Task: estimate the optPBE-vdW result for the (001) surface of CoRuP2 (P21/m) (5.8 Å film) (remark: doubtful).
Answer: DOS near EF (about ±0.2 eV) 0.789 states/eV per atom

Q: What does HSE12s give for the Pt-Cu-In compound Pt2CuIn (#139)?
A: The DOS near EF (about ±0.2 eV) is 0.226 states/eV per atom and the mean Fermi speed is 11.95 10⁵ m/s.

Task: estimate the HISS result for a (110) slab of Y-Sc compound YSc4 (#139) (9.3 Å slab).
Answer: DOS near EF (about ±0.2 eV) 1.365 states/eV per atom

Q: What does HISS give for a (11-20) slab of Ru-Rh-Co compound RuRh3Co2 (#156) (5.3 Å slab)?
A: The DOS near EF (about ±0.2 eV) is 0.217 states/eV per atom, the spin polarization ratio near the Fermi energy is -28.41 % and the maximum site-projected spin moment is 2.300 μ_B.

Q: What does PBEsol give for a (010) slab of strontium palladium arsenide Sr3Pd2As3 (#63) (11.2 Å slab)?
A: The DOS near EF (about ±0.2 eV) is 0.516 states/eV per atom.

Q: What does r²SCAN give for a (100)-oriented film of platinum telluride PtTe5 (film thickness ~10 Å)?
A: The DOS near EF (about ±0.2 eV) is 0.582 states/eV per atom.

Q: What does r²SCAN give for a (001) film of BaY3Ru (about 13 Å thick (on the ordered crystal's own axes), with La for the outermost Ba)?
A: The DOS near EF (about ±0.2 eV) is 0.837 states/eV per atom, the spin polarization ratio near the Fermi energy is 15.38 % and the maximum site-projected spin moment is 0.759 μ_B.

Task: estimate the WC result for the (100) surface of Rh2AsBi (P21/c) (7.6 Å film).
Answer: DOS near EF (about ±0.2 eV) 0.700 states/eV per atom